First-principles data

| crystal | symmetry | case | theory | remark | ionization energy [eV] | experimental value |
|---|---|---|---|---|---|---|
| monoclinic Sb2SeSTe | P2/m | sheet, 3L | PBEsol+D3(BJ) | - | 5.3 | - |
| monoclinic ordered Ge0.5Si0.5O2 | Pc | (0 1 0) slab, 14.3 Å thick | WC | - | 7.9 | - |
| rhombohedral InB3P2Sb2 | R3m | (11-20) slab, 7.4 Å thick | HSE03 | - | 5.2 | - |
| rhombohedral InGaPSb | R3m | (11-20) slab, 8.4 Å thick | optB88-vdW | - | 4.8 | - |
| orthorhombic ordered Ga0.5Al0.5Sb | Pmc2_1 | (0 1 0) slab, 15.0 Å thick | HSE06@PBE | - | 4.9 | - |
| rhombohedral InSbSeTe2 | R3m | sheet, 2L | LAK | doubtful | 5.5 | - |
| cubic PdSe2 | Pa-3 | (1 1 0) slab, 4.5 Å thick | optB88-vdW | - | 5.2 | - |
| WZ AlAs | - | (10-10) slab, 6.9 Å thick | DFT-PBE | - | 5.4 | AlAs (F-43m): ionisation energy = 6 eV |
| cubic SrF2 | Fm-3m | (1 1 0) slab, 14.3 Å thick | DFT-HSE06 | - | 8.0 | SrF2 (Fm-3m): ionisation energy = 10.96 eV (printed as work function, Fermi energy plus half the gap) |
| MgZnO2 | R-3m | (10-10) surface, 3.5 Å film | DFT-PBEsol | - | 5.5 | - |
| orthorhombic ordered CdS0.8Se0.2 | Imm2 | (1 0 0) slab, 8.3 Å thick | DFT-r2SCAN | - | 6.2 | - |
| rhombohedral ordered Ga0.5Al0.5P | R3m | (11-20) slab, 7.8 Å thick | RPBE | - | 5.4 | - |
| chalcopyrite CuBS2 | - | (1 1 0) slab, 3.5 Å thick | DFT-PBEsol | - | 5.9 | - |
| rhombohedral TiSiC2 | R3m | (11-20) slab, 9.6 Å thick | HSE03 | - | 4.5 | - |
| ZnGeCl6 | - | sheet | HSE03 | - | 8.6 | - |
| Si3Ge2Sn | P3m1 | (11-20) surface, 6.0 Å film, hydrogen-capped | HSE03 | - | 5.0 | - |